Calculated properties

Task: estimate the M06-2X result for the potassium palladium silver oxide K₅PdAgO₂ in P4/mmm (+1% [001] uniaxial strain) (remark: doubtful).
Answer: computed band gap 2.95 eV

Task: estimate the HISS result for ScBiTe in P4/nmm.
Answer: lowest optical phonon at the zone centre (negative if imaginary) 40.84 cm⁻¹

Q: What does DFT (LDA) give for the cobalt copper oxide CoCuO₄ in I4₁md (keeping the IrCuO₄ lattice)?
A: The density of states within about 0.4 eV of the Fermi level is 0.816 states/eV per atom, the spin polarisation near the Fermi level is -25.93 % and the largest spin moment on one atom is 0.983 μB.

Q: What does PET-OMat-S (machine-learned potential) give for the Pt-Co-Al compound PtCo₅Al₆ in Cmmm?
A: The shear modulus (Hill average) is 63.61 GPa, the Young's modulus (Hill average) is 169.7 GPa, the Poisson's ratio (Hill average) is 0.334, the longitudinal speed of sound in a polycrystal is 5.865 km/s, the transverse speed of sound in a polycrystal is 2.930 km/s and the elastic Debye temperature is 425.5 K.

Q: What does r²SCANh give for ordered ZnS₀.₆Se₀.₄ in R3m (-2.25% strain along the [0001] axis, no transverse cell relaxation)?
A: The computed smallest direct gap is 2.814 eV.

Task: estimate the DFT-r2SCAN result for Ag₅SbO₄S in P4/nmm.
Answer: density 6.734 g/cm³, mean distance to the nearest neighbour 2.159 Å, lattice constant a 7.212 Å, lattice constant c 7.180 Å and mean distance from the S site to its 4 nearest neighbours 2.447 Å

Q: What does LAK give for HfZrTa₂NbC₅ in Imm2 (+3% isotropic strain within the (001) plane)?
A: The density of states within about 0.2 eV of the Fermi level is 0.291 states/eV per atom.

Task: estimate the DFT-HSE06 result for ilmenite-type ZnSnO3 in R-3 (at 10 GPa).
Answer: electron effective mass 0.25 m_e

Task: estimate the PET-OMAD-S (machine-learned potential) result for ScAuHg in P4/mmm.
Answer: lowest optical phonon at the zone centre (negative if imaginary) 52.79 cm⁻¹

Q: What does BLYP give for LiMgIr4Sn4 in Pmm2 (-0.75% biaxial strain in the (001) plane)?
A: The density of states within about 0.2 eV of the Fermi level is 0.413 states/eV per atom.

Q: What does DFT-HSE06 give for Ag5Al in Cmmm (on the lattice of Pt5Al)?
A: The density of states within about 0.2 eV of the Fermi level is 0.233 states/eV per atom.

Task: estimate the SevenNet-0 (machine-learned potential) result for the Ti-Nb-Pt compound TiNbPt₁₄ in P1̄.
Answer: shear modulus (Hill average) 42.19 GPa, Young's modulus (Hill average) 119.1 GPa, Poisson's ratio (Hill average) 0.412, longitudinal speed of sound in a polycrystal 3.853 km/s, transverse speed of sound in a polycrystal 1.492 km/s and elastic Debye temperature 201.0 K

Q: What does DFT-HSE06 give for the Lu-Au-Pd compound LuAuPd₄ in F4̄3m?
A: The volume is 17.1 Å³/atom.

Task: estimate the DFT-r2SCAN result for the sodium actinium osmium selenide NaAc₂OsSe₆ in Fm3̄m.
Answer: density 7.416 g/cm³, mean distance to the nearest neighbour 2.680 Å, lattice constant a 10.07 Å and mean distance from the Os site to its 6 nearest neighbours 2.439 Å

Q: What does rev-vdW-DF2 give for ZrVS2Se2 in P-3m1?
A: The lattice constant a is 3.528 Å, the lattice constant c is 11.78 Å, the density is 4.763 g/cm³, the mean distance to the nearest neighbour is 2.534 Å, the shortest distance from Zr to its first shell of neighbours is 2.544 Å and the longest distance from Zr to its first shell of neighbours is 2.544 Å.

Task: estimate the DFT-r2SCAN result for the Pt-Ir-Cu-Al compound PtIrCu₂Al₂ in Fmm2.
Answer: density 10.90 g/cm³, mean distance to the nearest neighbour 2.450 Å, lattice constant a 5.226 Å, lattice constant b 9.148 Å, lattice constant c 7.247 Å and mean distance from the Pt site to its 13 nearest neighbours 2.854 Å